Calculated properties

formula; space group; functional; remark; excess enthalpy over a mechanical mixture of I4/mmm Cu8Ge and I4/mmm Ag8Ge [meV atom⁻¹]
tetragonal Cu4Ag4Ge; I4/mmm, #139; DFT-LDA; doubtful: it includes the strain energy of another functional's geometry; 104.3